Compound & Case & Functional & Remark & Energy of the transition state less that on the clean surface, both relative to the gas [eV] \\
\hline
the reaction Rh(acac)(cod)* → Rh(acac)* + cod* on Rh(111) precovered with 5.7 CO per nm² & 1.57 nm² cell, acac: acetylacetonate, cod: 1,5-cyclooctadiene & RPBE//rev-vdW-DF2 & the clean surface's value is doubtful; only an estimate, as no saddle converged; it binds differently on the clean surface & 1.31 \\
H loss from adsorbed CH$_3$CH$_2$I to give CH$_2$CH$_2$I* and H* on Ir(111) after preadsorption of 1.9 C5H5 per nm² & periodic surface cell of 1.61 square nanometres & rev-vdW-DF2 & this method missed its lab check on clean surfaces' barriers; the layer has a lower arrangement that the search missed; the clean surface's cell may differ in width; further bonds break past the saddle & 0.29 \\
the reaction Ni(CH2CHCH2)(Cp)* → Ni(CH2CHCH2)* + (Cp)* on Si-terminated NiSi2(111) precovered with 2.6 N(CH3)2 per nm² & 1.15 nm² cell & optB88-vdW//rev-vdW-DF2 & the same calculation in rev-vdW-DF2 missed its lab check on clean surfaces' barriers; the clean surface's value is doubtful; it binds differently on the clean surface & 0.52 \\
H loss from Co(CH$_2$CHCH$_2$)(CO)$_3$* to give Co(CH$_2$CHCH)(CO)$_3$* and H* on the Si-terminated (111) facet of CoSi$_2$ already carrying 16.1 Si adatoms per nm² & periodic surface cell of 1.49 square nanometres & r²SCAN+rVV10//rev-vdW-DF2 & the same calculation in rev-vdW-DF2 missed its lab check on clean surfaces' barriers; the barrier may be too low, as DFT didn't follow the whole path; it binds differently on the clean surface & 0.36 \\
reaction Ru(EtCp)(dmpd)* → Ru(EtCp)* + dmpd* on Ru(10-15) precovered with 1.2 (EtCp) per nm² & 1.69 nm² cell, dmpd: 2,4-dimethylpentadienyl & RPBE//rev-vdW-DF2 & the clean surface was searched harder than the layer & 0.78 \\
reaction MoCp(CO)2(NO)* + O* → Mo(CO)2(NO)* + cyclo[CH(O)CHCHCHCH]* on Mo(110) precovered with 11.4 O per nm² & periodic surface cell of 1.75 square nanometres & RPBE//rev-vdW-DF2 & the layer has a lower arrangement that the search missed; the layer rearranges into a higher form than its reference, and a lower one may exist; the path's real top is probably higher; the clean surface's value is doubtful; only an estimate, as no saddle converged; the clean surface's cell may differ in width & 3.28 \\
the reaction Ni(tmeda)Cl2* → Ni(tmeda)Cl* + Cl* on Al/Ni-terminated NiAl(110) precovered with 5.5 C2H5 per nm² & 1.64 nm² cell, tmeda: tetramethylethylenediamine & optB88-vdW//rev-vdW-DF2 & the same calculation in rev-vdW-DF2 missed its lab check on clean surfaces' barriers; the layer has a lower arrangement that the search missed; the saddle has no imaginary mode on a rigid slab; the layer rearranges into a higher form than its reference, and a lower one may exist; the search may have missed a lower arrangement of the layer; it binds differently on the clean surface & 0.72 \\
TaCl$_5$(a) → TaCl$_4$(a) + Cl(a) on Al-terminated Al$_3$Ta(110) predosed to a coverage of 17.2 H atoms/nm² & periodic surface cell of 1.4 square nanometres & RPBE//rev-vdW-DF2 & the surface itself rearranges; the search may have missed a lower arrangement of the layer; may include a further rebuilding of the surface; it binds differently on the clean surface & 0.38 \\
reaction Cu(hfac)(cod)* → Cu(cyclo[CCH2CH2CHCHCH2CH2CH])(hfac)* + H* on Al-terminated θ-CuAl2(001) precovered with 21.9 Cu per nm² & 1.83 nm² cell, cod: 1,5-cyclooctadiene, hfac: hexafluoroacetylacetonate & optB88-vdW//rev-vdW-DF2 & the same calculation in rev-vdW-DF2 missed its lab check on clean surfaces' barriers; the surface itself rearranges; counts from the reactant's rearranged layer; the layer is metastable; the clean surface was searched harder than the layer; it binds differently on the clean surface & 0.59 \\
SiH$_2$Cl$_2$* → SiHCl$_2$* + H* on Co/Si-terminated CoSi(100) with 1.9 (Cp) per nm² already adsorbed & periodic surface cell of 1.56 square nanometres & rev-vdW-DF2 & this method missed its lab check on clean surfaces' barriers; the clean surface's value is doubtful; the clean surface's cell may differ in width & -0.25 \\
reaction SiH$_3$N(CH$_3$)$_2$* → SiH$_2$N(CH$_3$)$_2$* + H* on Si-terminated tetragonal WSi$_2$(112) precovered with 4.0 N(CH$_3$)$_2$ per nm² & periodic surface cell of 1.24 square nanometres & r²SCAN+rVV10//rev-vdW-DF2 & the same calculation in rev-vdW-DF2 missed its lab check on clean surfaces' barriers; it binds differently on the clean surface & 1.82 \\
Co(CO)$_3$(NO)* → Co(CO)$_3$* + NO* on the Al/Co-terminated CoAl(110) surface with 14.3 preadsorbed Al atoms/nm² & periodic surface cell of 0.91 square nanometres & rev-vdW-DF2 & this method missed its lab check on clean surfaces' barriers; the surface itself rearranges; only an estimate, as no saddle converged; the clean surface's value is doubtful & 0.24 \\